DFT results

r2SCAN gives grain-boundary diffusion of Zr along the (11-22)[1-100] symmetric tilt boundary of hcp Ru (remark: this method missed its lab check) a migration barrier of the pair of substitutional Zr and a vacancy on Ru sites (along [1-100]) of 2.77 eV and a migration barrier of the pair of substitutional Zr and a vacancy on Ru sites (along [11-2-3]) of 2.25 eV.